DFT results

formula & symmetry & case & method & result \\
\hline
Fe2CoIr6 & P-31m & +1.5% biaxial strain in the (0001) plane & DFT-PBEsol & average DOS within approximately ±0.2 eV of the Fermi level 1.033 states/eV per atom; DOS spin polarization near EF -10.66 %; largest local spin magnetic moment μ_spin 2.553 Bohr magnetons; strain energy 12.75 meV/atom; average in-plane stress (tensile positive) 10.01 GPa \\
rhombohedral Ir3Pt & R-3m & - & DFT-HSE06 & average DOS within approximately ±0.2 eV of the Fermi level 0.742 states/eV per atom; mean magnitude of the group velocity on the Fermi surface 7.037 10⁵ m/s \\